1. amorphous In-Ga mixed oxide with a molar In-to-Ga ratio of 1:5, Ga atom (with a share of the trapped electrons; neighbours O at 1.96, 2.00 and 2.15 Å; nearest metal In at 2.96 Å; 3.25 Å from the defect) at an O vacancy holding one H (charge -1; as H on metal; the missing O was bonded to 3 Ga; nearest metals Ga at 2.0 Å, Ga at 2.2 Å, Ga at 2.2 Å, Ga at 3.4 Å and In at 3.5 Å): r2SCAN meta-GGA (remark: such values missed their lab check; a learned potential made the glass; it may ionize in a larger cell; metals trap two of the electrons, and in HSE06 such forms are almost never as stable as charge +1) quadrupole coupling C_Q of ⁷¹Ga -25.3 MHz, field-gradient asymmetry η 0.81
2. amorphous Ga-Zn oxide (Ga:Zn = 2:1), Ga atom (bonded to 4 O; 2.95 Å from the defect) at an O vacancy holding one H (charge -1; as H on metal; the missing O was bonded to 2 Ga and 1 Zn; nearest metals Ga at 1.4 Å, Zn at 1.8 Å, Ga at 2.2 Å, Ga at 3.1 Å and Ga at 3.2 Å): HSE06 on r2SCAN geometries (remark: such values missed their lab check; a learned potential made the glass; metals trap two of the electrons) quadrupole coupling C_Q of ⁷¹Ga 21.4 MHz
3. amorphous In-Ga-Zn oxide (In:Ga:Zn = 1:4:1), Ga atom (bonded to 4 O at 1.82 to 1.86 Å) (the highest in coupling of 3 such), defect-free, quenched sample 3: r2SCAN meta-GGA (remark: such values missed their lab check; a learned potential made the glass) quadrupole coupling C_Q of ⁷¹Ga 21.1 MHz, field-gradient asymmetry η 0.31
4. Ga2O3 in the amorphous state, Ga atom (with a share of the trapped electrons; neighbours O at 1.95, 1.97, 1.99 and 2.04 Å; nearest metal Ga at 2.44 Å; 2.59 Å from the defect) at interstitial H (charge -1; as a hydroxyl; nearest metals Ga at 2.4 Å, Ga at 2.6 Å, Ga at 3.0 Å, Ga at 3.4 Å and Ga at 3.4 Å): HSE06 on r2SCAN geometries (remark: such values missed their lab check; a learned potential made the glass; metals trap two of the electrons; includes a lasting rearrangement of the glass) quadrupole coupling C_Q of ⁷¹Ga -28.9 MHz, field-gradient asymmetry η 0.61
5. amorphous Ga-Zn mixed oxide with a molar Ga-to-Zn ratio of 5:1, Ga atom (with a share of the trapped electrons; neighbours O at 1.89, 1.91 and 1.96 Å; nearest metal Ga at 2.50 Å; 1.57 Å from the defect) at an O vacancy (charge 0; the missing O was bonded to 3 Ga; nearest metals Ga at 1.6 Å, Ga at 1.6 Å, Ga at 2.9 Å, Zn at 3.7 Å and Ga at 3.7 Å): HSE06 on r2SCAN geometries (remark: such values missed their lab check; a learned potential made the glass) quadrupole coupling C_Q of ⁷¹Ga -30.3 MHz, field-gradient asymmetry η 0.34
6. amorphous In-Ga mixed oxide with a molar In-to-Ga ratio of 1:2, Ga atom (bonded to 4 O at 1.82 to 1.87 Å), undefected host, quenched structure no. 7: r2SCAN meta-GGA (remark: such values missed their lab check; a learned potential made the glass) quadrupole coupling C_Q of ⁷¹Ga 17.5 MHz, field-gradient asymmetry η 0.57
7. amorphous Ga-Zn mixed oxide with a molar Ga-to-Zn ratio of 1:1, Ga atom (bonded to 4 O; 3.82 Å from the defect) at interstitial H (charge +1; as a hydroxyl; nearest metals Zn at 2.3 Å, Ga at 2.6 Å, Ga at 2.6 Å, Zn at 2.6 Å and Zn at 2.7 Å): r2SCAN meta-GGA (remark: such values missed their lab check; a learned potential made the glass) quadrupole coupling C_Q of ⁷¹Ga -22.2 MHz, field-gradient asymmetry η 0.27